Calculated properties

At the HSE06 level, orthorhombic AlTi$_2$HfN in Cmcm, No. 63 shows a ΔH$_f$ of -1.05 eV atom⁻¹.

According to PBEsol, cubic HoOH in F$\bar{4}$3m, No. 216 has a volume per atom of 11.8 Å^3/atom.

At the r²SCAN+rVV10 level, tetragonal CuNiPtFe in I$\bar{4}$m2, No. 119 shows a magnetic moment of 1.04 μ_B/atom.

According to r²SCAN+rVV10, rhombohedral ZrSeS in R3m, No. 160 (4 + 4 superlattice) has a density of 4.563 g/cm³, an average nearest-neighbor distance ⟨d$_{NN}$⟩ of 2.619 angstrom, a unit cell dimension a of 3.735 angstrom, a cell parameter along the c axis of 73.13 angstrom, a mean separation ⟨d⟩ between sulfur and its 3 closest neighbors of 2.571 angstrom and a mean separation ⟨d⟩ between selenium and its 3 closest neighbors of 2.689 angstrom.